We ran PET-OMAD-S (machine-learned potential) on Ga₂HgTe₂Se₂ [P1] and found that its G_VRH is 17.53 GPa, its Young's modulus (Voigt–Reuss–Hill average) is 44.32 GPa, its VRH Poisson's ratio is 0.264, its polycrystalline longitudinal sound velocity is 2.946 km/s, its aggregate shear-wave velocity VS is 1.668 km/s and its elastic-constant Debye temperature TD is 181.1 K.

When the (11-20) surface of BaTlAs [P3m1] (4.6 Å film) is calculated with HSE06, the workfunction is 2.93 eV.

We ran OFR2 on a neutral vacant U site in alpha-uranium trioxide [P3̄m1] (36-atom simulation cell) and found that its total magnetic moment per cell is 6 μ_B and its maximum spin magnetic moment on a single atom is 0.571 μ_B.

We ran r2SCAN on Al₆PtBa [P4/mmm] and found that its lattice constant a is 4.403 Å and its lattice parameter c is 8.517 Å.

We ran PBEsol on Ta substituting for vanadium in VHf₂N₃ [P3̄m1] (1/4 substitution) (remark: doubtful) and found that its substitutional energy is -0.17 eV.

We ran HISS+SOC on the Al₃ZnRu₂(101) surface [P4/mmm] (11.7 Å thick film) (remark: doubtful: it includes the strain energy of another functional's geometry) and found that its surface energy γ is 2.56 J m-2.

We ran MACE-MPA-0 (machine-learned potential) on NbZr₃C₂N₂ [R3̄m] and found that its cell volume per atom is 12.2 Å3/atom.

We ran PBEsol+D3 on the AgLaCs₂I₆(101̄0) surface [P3̄m1] (21.7 Å thick film) and found that its EA is 2.40 eV.

When SnGe₄S₂Te₃ [R3m] is calculated with PET-OMAD-S (machine-learned potential) (remark: without LO-TO splitting), the top zone-centre optical mode is 237 cm⁻¹.

We ran SevenNet-l3i5 (machine-learned potential) on Pt substituting for Ni in NiFe₂Hf₃ [P4/mmm] (1/4 substitution) and found that its substitutional energy is -0.98 eV.

We ran HSE06 on P substituting for C in rhombohedral graphite (C) [R-3m] (1 in 50) and found that its calculated widest gap in the density of states around EF is 0.298 eV and its calculated HOMO-LUMO energy gap ΔEHL is 0.000 eV. In the lab, undoped C (diamond, Fd-3m) shows a band gap of 5.4 eV (298 K).

When Ba substituting for Mg in VMgI₄ [R3̄m] (1/4 substitution) is calculated with LDA, the total magnetic moment per cell is 12 μ_B and the maximum spin magnetic moment on a single atom is 2.574 μ_B.